Lu$_7$Te in No. 63, r²SCAN geometry, a < b < c setting
functional: PBEsol + Boltzmann transport with a constant mean free path
remark: not checked against measurements; a lower, magnetic state may exist
orbital contribution to the transverse MR ratio (3-axis avg., B·λ = 100 T·nm): 2.1 %
orbital contribution to the transverse MR ratio (3-axis avg., B·λ = 1000 T·nm): 57 %
three-axis-averaged longitudinal orbital magnetoresistance at Bλ = 100 T·nm: 0.76 %
three-axis-averaged longitudinal orbital magnetoresistance at Bλ = 1000 T·nm: 11 %

amorphous In-Zn oxide (In:Zn = 1:1), O atom (neighbours Zn at 1.91 Å (which has 4 O), Zn at 1.93 Å (3 O), In at 2.19 Å (5 O), In at 2.41 Å (6 O); 3.43 Å from the defect) at an O vacancy (charge +2; the missing O was bonded to 2 In and 1 Zn; nearest metals In at 2.0 Å, In at 2.1 Å, Zn at 2.8 Å, Zn at 3.3 Å and Zn at 3.5 Å)
functional: LAK with a full core hole on r2SCAN geometries
remark: such values missed their lab check; a learned potential made the glass
chemical shift of the O K absorption edge onset vs. the same atom with the defect absent: 0.21 eV
O K-edge XANES centroid shift (same atom, with defect minus without): 0.26 eV

amorphous In-Ga-Zn oxide (In:Ga:Zn = 2:1:2), O atom (bonded to 2 In and 1 Zn; 3.25 Å from the defect) at an O vacancy holding one H (charge +1; as H on metal; the missing O was bonded to 3 In and 1 Zn; nearest metals Zn at 1.8 Å, In at 2.2 Å, In at 2.4 Å, In at 2.6 Å and In at 3.2 Å)
functional: DFT (r2SCAN)
remark: such values missed their lab check; a learned potential made the glass
¹⁷O quadrupole coupling constant (C_Q): 3.56 MHz
EFG asymmetry parameter η: 0.64

amorphous In-Ga-Zn oxide (In:Ga:Zn = 3:1:2), O atom (bonded to 2 In and 1 Ga; to 3 In and 1 Ga without the defect; 3.64 Å from the defect) at interstitial H (charge -1; as a hydroxyl; nearest metals Zn at 2.2 Å, In at 2.4 Å, In at 2.6 Å, In at 2.7 Å and Ga at 3.0 Å)
functional: DFT (r2SCAN)
remark: such values missed their lab check; a learned potential made the glass; metals trap two of the electrons, and in HSE06 such forms are almost never as stable as charge +1
¹⁷O quadrupole coupling constant (C_Q): 4.83 MHz
EFG asymmetry parameter η: 0.27

the reaction N2H4* → NH2NH* + H* on Rh(111) precovered with 2.0 CH2CHCH2 per nm², 1.01 nm² cell
functional: rev-vdW-DF2
N-H bond length in the transition state (breaking bond): 1.55 Å
abs(ν$_{imag}$) at the TS, rigid slab: 848 cm^-1
Q$_{ads}$^TS (Bader, net): -0.04 e
change in forward activation energy on including zero-point energy: -0.22 eV

gaseous Mo(iPrCp)2⁻, doublet, anion of: bis(isopropylcyclopentadienyl)molybdenum
functional: ωB97X-D3(BJ)
zero-point energy: 9.103 eV

polar orthorhombic (Pca21) ZrO2 with Ga on 6.25% of the cation sites and compensating vacancies on 1.56% of the O sites, (001) film at -3% biaxial strain, one quasi-random Zr30Ga2O63 cell
functional: r2SCAN+rVV10
average Bader charge of Ga: 2.03 e
average Bader charge of Zr: 2.68 e
average Bader charge of O: -1.34 e

amorphous HfO$_2$ with 6.7 × 10¹⁴ OH cm⁻² originally, after conversion of 3.3 × 10¹⁴ cm⁻² of them to Cl, lateral cell area of 1.20 nm²
functional: RPBE//r2SCAN+rVV10
remark: a rebuilt layer, which a real surface needn't reach; one patch of a glass that a learned potential made
modification-induced vacuum level shift, measured against the potential deep inside the slab: 1.41 eV

NiSi(010) (clean surface, Pnma indexing, b = shortest axis), Ni atom (in C3NiO3; bonded to 3 C, and to Si and 2 Ni of the surface) of reacted Ni(CO)4 (split into C3NiO3 (on Ni and Si) and CO (on Ni)), adsorption density 0.89 nm⁻²
functional: r2SCAN ΔSCF on r2SCAN+rVV10 geometries
remark: not checked against measurements; the thin slab distorts; the surface is metastable, as it has a lower form; other products may be lower; less sure for a transition metal in a compound
Ni 2p3/2 binding energy shift relative to Ni bonded to 4 C in gas-phase Ni(CO)$_4$, with the work function of the adsorbate-free surface added: -2.91 eV
nickel 2p3/2 chemical shift (initial-state part, relative to nickel bonded to 4 C in Ni(CO)$_4$ vapour, after adding the work function of the surface without adsorbates): -0.56 eV
relaxation contribution to the Ni 2p3/2 chemical shift relative to Ni bonded to 4 C in the free Ni(CO)$_4$ molecule, after addition of the adsorbate-free substrate's work function: -2.35 eV

low-density a-InGaZnO$_4$ (ρ = 5.24 g/cm³), O atom (bonded to 2 In and 2 Zn; 3.75 Å from the defect) at interstitial H (charge +1; as a hydroxyl; nearest metals In at 2.8 Å, Zn at 2.9 Å, In at 3.0 Å, Zn at 3.0 Å and In at 3.1 Å)
functional: DFT (r2SCAN)
remark: not checked against measurements; a learned potential made the glass; includes a lasting rearrangement of the glass; without the cell's charged background, about 0.2 eV higher per unit of positive charge; with the core hole its sign may differ
initial-state O 1s binding energy relative to the average for oxygen in the defect-free film: -0.53 eV
initial-state contribution to the O 1s binding energy shift, referenced to the same atom with no defect present: -0.33 eV

tetragonal P4mm KNbO$_3$(001) slab between two TiC(001) contacts held at the same potential, 17 cation planes thick, ending in KO, rock-salt TiC strained to fit the film, abrupt single-domain model
functional: r2SCAN+rVV10
remark: not checked against measurements; the electrode is strained by up to 8.1%; sensitive to the k-mesh; carriers spilled into the film in r2SCAN+rVV10, so barriers and fields reflect a pinned band edge, not the interface
out-of-plane electric field E$_z$ inside the film (negative if antiparallel to P): -2.4 MV/cm

an extra Mo atom in silicon-rich hydrogenated amorphous silicon nitride (SiN:H) with 13% H, charge +1, mean over cells' lowest sites
functional: DFT (r2SCAN)
remark: this method missed its lab check; the glass is a bond-switching model
shortest interatomic distance from Mo: 1.85 Å

an adlayer of atomic C on Al-terminated NiAl(100), 1.0 nm² cell
functional: rev-vdW-DF2
remark: the surface itself rearranges; at best metastable in rev-vdW-DF2
work function of the adsorbate-covered surface at 10.0 per nm²: 4.29 eV
layer-averaged Bader charge of the adsorbates at a surface density of 10.0 nm⁻²: -2.54 e

bare Mo(110) versus amorphous Si3N4 with 4.3 NH2 and 4.3 NH per nm², initial uptake of MoCl5 after the inhibitor 3-hexyne (100 Pa; a full layer wherever it stays), precursor at 10 Pa
functional: transition-state theory on optB88-vdW//r2SCAN+rVV10 (no better than guessing on published processes)
remark: r2SCAN+rVV10 missed its lab check on sticking probabilities; first steps on ideal surfaces, not a film's selectivity; one patch of a glass that a learned potential made; the limits are for a further step that takes 1 s or no time; the slab has a lower form; this approach missed its lab check on selectivity; uptake on Mo(110) is rough; uptake on Si3N4 may be too high
log10 uptake-rate ratio, Mo(110) over Si$_3$N$_4$, at 400 °C (lower bound): -4.6
log10 uptake-rate ratio, Mo(110) over Si$_3$N$_4$, at 550 °C (lower bound): -6.6
upper bound of log_10(r_Mo(110)/r_Si$_3$N$_4$), r = uptake rate, at 400 °C: 0.0
upper bound of log_10(r_Mo(110)/r_Si$_3$N$_4$), r = uptake rate, at 550 °C: 0.0

N on O's site in amorphous In-Ga-Zn oxide (In:Ga:Zn = 4:2:3), at an O site originally bonded to Ga at 1.88 Å, Zn at 2.05 Å, Zn at 2.06 Å, In at 2.41 Å
functional: hybrid DFT (HSE06)
remark: a learned potential made the glass; not checked against measurements, and a related check on crystals missed; a single hole may be bound too weakly; one site in one model
(+/0) charge transition level below the CBM: 0.80 eV
(0/-) charge transition level below the CBM: 1.43 eV
(+/0) charge transition level above the VBM: 1.57 eV
(0/-) charge transition level above the VBM: 0.93 eV

MgO in Fm-3m, C on Mg's site, charge +2, C relaxed off the site, no free-carrier scattering, 1e20 defects/cm³
functional: PBEsol (partly with r2SCAN force constants) + T-matrix and Boltzmann transport
remark: the same calculation in r2SCAN missed its lab check on dopants that give free carriers
mean rate of pure mass-difference scattering of phonons by defects at 2 THz: 0.024 ns⁻¹
mean rate of pure mass-difference scattering of phonons by defects at 3 THz: 0.12 ns⁻¹
mean rate of pure mass-difference scattering of phonons by defects at 4 THz: 0.40 ns⁻¹
mean rate of pure mass-difference scattering of phonons by defects at 6 THz: 2.1 ns⁻¹
mean rate of pure mass-difference scattering of phonons by defects at 8 THz: 9.9 ns⁻¹
mean rate of pure mass-difference scattering of phonons by defects at 12 THz: 14 ns⁻¹

(111) face of TiN with a full O adlayer, one-third H-capped, occupying the positions of the missing next N layer, Si atom (in C3H9Si; bonded to 3 C, and to O of the surface) of the adsorbed product of the step O-H* + SiMe3(NMe2) → O-SiMe3* + HNMe2, adsorption density 1.08 nm⁻²
functional: r2SCAN ΔSCF on r2SCAN+rVV10 geometries
remark: not checked against measurements; an idealized termination; the product may have lower forms
initial-state part of the Si 2p3/2 shift (relative to Si bonded to N and 3 C in gaseous SiMe3(NMe2), after adding the adsorbate-free surface's work function): 0.33 eV

NH$_2$/NH-terminated amorphous Si$_3$N$_4$ (4.3 NH$_2$/nm², 4.3 NH/nm²), reaction Ru(PhEt)(Et-chd) → Ru(PhEt)* + Et-chd (Ru(PhEt)(Et-chd) = (1-ethyl-1,4-cyclohexadiene)(ethylbenzene)ruthenium) at a full inhibitor layer of acetic acid (bound by AcOH + NH2* → C2H3O2* + NH3; 4.3 per nm²), less one molecule per cell,, surface cell area 1.16 nm², p = 10 Pa
functional: transition-state theory on rev-vdW-DF2//r2SCAN+rVV10
remark: not checked against measurements; crowded by its periodic images; from a constrained structure, not a true saddle; its edge-sharing tetrahedra may be unusually reactive; one patch of a glass that a learned potential made; the slab has a lower form; with estimated vibrations
Arrhenius activation energy of the reaction from the adsorbed state at 250 °C: 2.01 eV
log10 of the first-order rate constant for reaction of the adsorbed species, in s⁻¹, at 250 °C: -3.4

amorphous Ga$_2$O$_3$ (a-Ga$_2$O$_3$), Ga atom (bonded to 5 O; to 4 O without the defect; 3.20 Å from the defect) at an O vacancy holding one H (charge +1; as H on metal; the missing O was bonded to 3 Ga; nearest metals Ga at 1.7 Å, Ga at 1.9 Å, Ga at 2.1 Å, Ga at 3.3 Å and Ga at 3.4 Å)
functional: DFT (r2SCAN)
remark: such values missed their lab check; a learned potential made the glass
⁷¹Ga quadrupolar coupling constant C_Q: -6.1 MHz
EFG asymmetry parameter η: 0.65

neutral Sn atom interacting with a neutral Sb atom in vacuum, lowest-energy electronic solution found, vs. two non-interacting atoms
functional: scalar-relativistic ωB97M-V
remark: not checked against measurements
E$_{int}$ at R = 0.35 Å: 9396.3 eV
E$_{int}$ at R = 0.4 Å: 6554.7 eV
E$_{int}$ at R = 0.45 Å: 4767.5 eV
E$_{int}$ at R = 0.5 Å: 3544.8 eV
E$_{int}$ at R = 0.6 Å: 2013.8 eV
E$_{int}$ at R = 0.7 Å: 1175.1 eV

the gas-phase dissociative ionization e⁻ + MoCl5(SMe) → MoCl4(SMe) + Cl⁺ + 2 e⁻
functional: r2SCAN-D4//ωB97X-D3(BJ)
remark: not checked against measurements
0 K thermochemical threshold energy: 14.27 eV

SiO$_2$(101) (α-cristobalite, single SiOH: 4.9 nm⁻²), C atom (in C2H7OSi; bonded to 3 H and Si; one of 2 alike) of the adsorbed product of the step O-SiMe2(NMe2)* + H2O → O-SiMe2(OH)* + HNMe2 (earlier: SiMe2(NMe2)2 binds at O-H and loses NMe2 as HNMe2), adsorption density 0.61 nm⁻²
functional: r2SCAN ΔSCF on r2SCAN+rVV10 geometries
remark: not checked against measurements; the product may have lower forms
C 1s XPS chemical shift vs. C bonded to 3 H and one Si in gas-phase BDMADMS: 0.34 eV
initial-state term of the carbon 1s core-level shift (CLS), taking carbon bonded to 3 H and Si in an isolated (CH₃)₂Si[N(CH₃)₂]₂ molecule as zero: 0.70 eV
final-state screening contribution to the C 1s core-level shift vs C bound to 3 H and one Si in gaseous bis(dimethylamino)dimethylsilane: -0.36 eV

the gas-phase dissociation HONO⁻ → NO⁻ + OH, parent molecule: nitrous acid
functional: ωB97M-V//ωB97X-D3(BJ)
remark: not checked against measurements
ΔE$_{diss}$(0 K): 2.29 eV

gas-phase dissociation SiMe2(OH)⁺ → SiMe2⁺ + OH
functional: ωB97M-V//ωB97X-D3(BJ)
remark: not checked against measurements
ΔE$_{diss}$(0 K): 5.90 eV

EtOH adsorbed on Si(111), with one Cl on each top Si atom, coverage 0.87 per nm², intact
functional: r2SCAN+rVV10
remark: not checked against measurements
adsorption energy (negative if bound): -0.24 eV

gaseous Rh(allyl)(CO)2
functional: ωB97M-V//PBE0-D3(BJ)
ground-state multiplicity: 1

the aqueous cleavage of the Sn-O bond of Sn(OH)3-OSn(OH)2CH3 (a cluster model of a tin-oxo resist) by HF with H3O⁺, 3 further explicit waters, etchant at 1 mol/L, its parts already together, a path on which the metal first binds the new group
functional: ωB97M-V/C-PCM//B3LYP-D4
remark: this method missed its lab check; the metal has fewer neighbors than in many solids, so may react far more easily than its film; the metal may hold too few waters; ωB97M-V's barriers on metals are below measured ones; forms with a further bridge, which can be much lower, were left out
overall free-energy barrier ΔG‡ (25 °C, largest climb from the reactants or any earlier minimum): 37.1 kJ/mol
base-10 logarithm of the per-bond Eyring rate in s⁻¹ at 25 °C and a pre-associated etchant concentration of 1 mol L⁻¹: 6.3

acid dissociation [CrF$_3$(H$_2$O)$_3$] ⇌ [CrF$_3$(OH)(H$_2$O)$_2$]⁻ + H⁺ in water
functional: PBE0-D3(BJ)/SMD//B3LYP-D4 with 12 explicit outer waters
remark: the same calculation in ωB97M-V/SMD missed its lab check; the method's mean absolute error on like measurements is 2.2 log units
acid dissociation exponent at 25 °C: 4.8

zinc and titanium co-doped AlN, hexagonal BN-like polymorph with planarity enforced, 4.17% and 4.17% of cation sites respectively, zero stress, one Al$_{44}$Zn$_2$Ti$_2$N$_{48}$ special quasirandom structure (SQS)
functional: r2SCAN+rVV10
effective number of nearest neighbors of Al: 4.7
average bond length l$_{av}$ of Al: 1.946 Å
effective number of nearest neighbors of Zn: 4.7
average bond length l$_{av}$ of Zn: 2.061 Å
effective number of nearest neighbors of Ti: 4.8
average bond length l$_{av}$ of Ti: 1.978 Å

4H-SiC in No. 186, defect pair of carbon-site fluorine and a vacant silicon site (FC–VSi), hexagonal C site plus cubic (k) Si site, M(q = 0) = 1 μ_B, M(q = -1) = 0 μ_B
functional: DFT (r2SCAN)
remark: such values missed their lab check
Franck–Condon shift d$_{FC}$ in charge state 0, from the geometry of charge state -1: 0.27 eV
Huang-Rhys parameter for charge state 0, from the relaxed geometry of charge state -1: 3.7
effective phonon energy ħΩ in charge state 0, along the 0/-1 configuration coordinate: 63 meV
Franck–Condon shift d$_{FC}$ in charge state -1, from the geometry of charge state 0: 0.33 eV
Huang-Rhys parameter for charge state -1, from the relaxed geometry of charge state 0: 4.2
effective phonon energy ħΩ in charge state -1, along the 0/-1 configuration coordinate: 70 meV

GaN, gallium-site cobalt (CoGa), charge 0, spin 2, about Cs symmetry, nucleus: Co with 4 N at 1.94 to 1.96 Å, part of the defect and with the most spin
functional: DD-PBE0 on HSE06 geometries
Voronoi atomic spin population ρ: 2.973 electrons

bare W(110), reaction Hf(NMe2)4 → C8H23HfN4* + H* (by C-H scission; Hf(NMe2)4 = tetrakis(dimethylamido)hafnium) at a full inhibitor layer of hexanethiol (bound by HexSH → C6H13S* + ½ H2; 6.1 per nm²), less one molecule per cell,, 1.48 nm² cell, gas at 10 Pa
functional: transition-state theory on rev-vdW-DF2//r2SCAN+rVV10
remark: not checked against measurements; from a constrained structure, not a true saddle; the final products' energy is unknown; the inhibitors move aside, over an unknown barrier; the reference layer relaxed to a lower form; with estimated vibrations
log10(net TOF / s⁻¹) at 150 °C, without competing reactions: -72.3
log10(net TOF / s⁻¹) at 250 °C, without competing reactions: -59.8
log10(net TOF / s⁻¹) at 350 °C, without competing reactions: -51.3